First-principles data

Fe$_{2}$SiZn in P4/mmm (uniaxial strain ε = +1.5% along [001]) was studied in TPSS, where its density of electronic states g(E) within roughly 0.2 eV on either side of the Fermi level equals 0.880 states/eV per atom, its mean Fermi velocity ⟨v$_{F}$⟩ equals 2.813 10⁵ m/s, its spin polarization P close to the Fermi level equals -69.42 % and its maximum local spin moment equals 0.781 μB.
Ce$_{2}$Cl$_{2}$Ge in P$\bar{3}$m1 (pressurized to 6 GPa) was studied in MS1, where its density of electronic states g(E) within roughly 0.2 eV on either side of the Fermi level equals 0.826 states/eV per atom, its spin polarization P close to the Fermi level equals 93.68 % and its maximum local spin moment equals 0.875 μB.
Within DFT-LDA, BN$_{2}$Sb in P2$_{1}$/m (remark: doubtful) is found to have a density of electronic states g(E) within roughly 0.2 eV on either side of the Fermi level of 0.103 states/eV per atom.
Ir$_{2}$NiSi$_{2}$ in P$\bar{3}$m1 (cell parameters taken from RuIr$_{2}$Si$_{2}$) was studied in r2SCAN meta-GGA, where its density of electronic states g(E) within roughly 0.2 eV on either side of the Fermi level equals 0.548 states/eV per atom.
Within DFT (PBEsol), Cl$_{6}$GaRu in R$\bar{3}$ (+3% isotropic strain within the (0001) plane) is found to have a density of electronic states g(E) within roughly 0.2 eV on either side of the Fermi level of 0.539 states/eV per atom, a spin polarization P close to the Fermi level of -60.96 %, a maximum local spin moment of 0.631 μB, a strain energy E$_{s}$ of 6.332 meV/atom and an average in-plane stress (tensile positive) of 1.558 GPa.
Within DFT-LDA, a nanosheet of CoI$_{2}$ (cobalt(II) iodide) is found to have a density of electronic states g(E) within roughly 0.2 eV on either side of the Fermi level of 0.848 states/eV per atom, a spin polarization P close to the Fermi level of 91.24 % and a maximum local spin moment of 0.796 μB.
Within DFT (PBEsol), B$_{4}$CoCuFe$_{2}$ in Imm2 (uniaxial strain ∥ [100]: -2.4%, transverse dimensions constant) is found to have a density of electronic states g(E) within roughly 0.2 eV on either side of the Fermi level of 0.525 states/eV per atom, a spin polarization P close to the Fermi level of -37.89 %, a maximum local spin moment of 0.814 μB, a strain energy E$_{s}$ of 6.050 meV/atom and a stress along the uniaxial loading direction (positive for tension) of -10.16 GPa.
Within v2-sregTM, Pt4GeTe5 in R-3m is found to have a density of electronic states g(E) within roughly 0.2 eV on either side of the Fermi level of 0.477 states/eV per atom.
Within HSE06 hybrid DFT, BePb$_{3}$S$_{4}$ in P$\bar{4}$3m (cell parameters taken from BeCd$_{3}$S$_{4}$) is found to have a density of electronic states g(E) within roughly 0.2 eV on either side of the Fermi level of 0.098 states/eV per atom.
1T-NbTe2 in P-3m1 (-1.6% uniaxial strain along [11-20]) was studied in TASK, where its density of electronic states g(E) within roughly 0.2 eV on either side of the Fermi level equals 0.579 states/eV per atom and its mean Fermi velocity ⟨v$_{F}$⟩ equals 4.910 10⁵ m/s.
Ni$_{4}$Ti$_{3}$ in I4/mmm (cell parameters taken from Ti$_{3}$Pd$_{4}$) was studied in HSE12s, where its density of electronic states g(E) within roughly 0.2 eV on either side of the Fermi level equals 0.643 states/eV per atom.
C$_{2}$CdSiTi$_{4}$ in P$\bar{6}$m2 was studied in DFT (PBEsol), where its density of electronic states g(E) within roughly 0.2 eV on either side of the Fermi level equals 0.451 states/eV per atom.
Within r2SCAN+rVV10, TiSe$_{2}$ (titanium diselenide) in R$\bar{3}$m is found to have a density of electronic states g(E) within roughly 0.2 eV on either side of the Fermi level of 0.231 states/eV per atom and a mean Fermi velocity ⟨v$_{F}$⟩ of 3.307 10⁵ m/s.
Be$_{4}$GeOs in F$\bar{4}$3m was studied in HSE06 hybrid DFT, where its density of electronic states g(E) within roughly 0.2 eV on either side of the Fermi level equals 0.120 states/eV per atom.
Fe3Co4Pd in Pm (+0.75% biaxial strain in the (001) plane) was studied in DFT (PBEsol), where its density of electronic states g(E) within roughly 0.2 eV on either side of the Fermi level equals 0.880 states/eV per atom, its spin polarization P close to the Fermi level equals -64.61 %, its maximum local spin moment equals 2.652 μB, its strain energy E$_{s}$ equals 0.670 meV/atom and its average in-plane stress (tensile positive) equals 1.123 GPa.
Within HSE06 hybrid DFT, CaO$_{6}$Pb$_{2}$Ru in R$\bar{3}$ (uniaxial strain ∥ [1$\bar{1}$00]: +4.5%, transverse dimensions constant) is found to have a density of electronic states g(E) within roughly 0.2 eV on either side of the Fermi level of 0.181 states/eV per atom, a spin polarization P close to the Fermi level of 99.74 % and a maximum local spin moment of 1.539 μB.
B2 TiNi in Pm-3m was studied in DFT (PBEsol), where its density of electronic states g(E) within roughly 0.2 eV on either side of the Fermi level equals 1.374 states/eV per atom and its mean Fermi velocity ⟨v$_{F}$⟩ equals 3.456 10⁵ m/s.
AsBi$_{2}$PSc$_{4}$ in P2/m (-3% isotropic strain within the (010) plane) was studied in OFR2, where its density of electronic states g(E) within roughly 0.2 eV on either side of the Fermi level equals 0.224 states/eV per atom, its strain energy E$_{s}$ equals 20.69 meV/atom and its average in-plane stress (tensile positive) equals -5.139 GPa.
GeS$_{2}$SnTe$_{2}$ in P$\bar{3}$m1 was studied in DFT-LDA, where its density of electronic states g(E) within roughly 0.2 eV on either side of the Fermi level equals 0.413 states/eV per atom.
CHf$_{4}$N$_{3}$ in Cmmm was studied in HSE06 hybrid DFT, where its density of electronic states g(E) within roughly 0.2 eV on either side of the Fermi level equals 0.216 states/eV per atom.
Ag$_{8}$Ni in I4/mmm was studied in PBEsol+SOC, where its density of electronic states g(E) within roughly 0.2 eV on either side of the Fermi level equals 0.349 states/eV per atom.
Se$_{2}$TaZr in P6$_{3}$/mmc was studied in HISS, where its density of electronic states g(E) within roughly 0.2 eV on either side of the Fermi level equals 0.791 states/eV per atom, its G$_{VRH}$ equals 30.94 GPa, its E$_{VRH}$ equals 84.26 GPa, its elastic stiffness coefficient c$_{11}$ equals 175.7 GPa, its elastic stiffness coefficient c$_{12}$ equals 40.27 GPa and its elastic stiffness coefficient c$_{13}$ equals 47.37 GPa.
CSbV$_{2}$ in P6$_{3}$/mmc (+4.5% isotropic strain within the (0001) plane) was studied in DFT (PBEsol), where its density of electronic states g(E) within roughly 0.2 eV on either side of the Fermi level equals 0.930 states/eV per atom, its strain energy E$_{s}$ equals 48.24 meV/atom and its average in-plane stress (tensile positive) equals 12.61 GPa.
Within GAM, CoHf$_{2}$Mn$_{3}$ in R$\bar{3}$m is found to have a density of electronic states g(E) within roughly 0.2 eV on either side of the Fermi level of 0.936 states/eV per atom, a spin polarization P close to the Fermi level of 40.74 % and a maximum local spin moment of 1.955 μB.